{"formula": "low-cristobalite SiO₂ (101) facet terminated by single silanols at 4.9/nm²", "case": "adsorbed product of the step O-SiMe3* + Al2Me6 → O-Al2Me5* + SiMe4 (earlier: SiMe3(NMe2) binds at O-H and loses NMe2 as HNMe2), θ = 0.61 nm⁻²", "xc": "r2SCAN on r2SCAN+rVV10 geometries", "remark": "the product may have lower forms", "ΔVL on adsorption with respect to the adsorbate-free substrate [eV]": -0.16}
{"formula": "a-Al₂O₃ with OH coverage of 7.2 nm⁻²", "case": "intact adsorbed EtSH, θ = 0.90 nm⁻²", "xc": "r2SCAN on r2SCAN+rVV10 geometries", "remark": "one small patch, and a learned potential made the glass; the surface is metastable, as it has a lower form", "ΔVL on adsorption with respect to the adsorbate-free substrate [eV]": -0.55}